| crystal | space group | system | theory | dNN(B–In) [angstrom] | k_stretch(B–In) for the nearest In [eV/Å²] |
|---|---|---|---|---|---|
| rhombohedral IGZO | R3m, #160 | B_i defect, ordered model, q = +3 | HSE06 | 2.49 | 6.2 |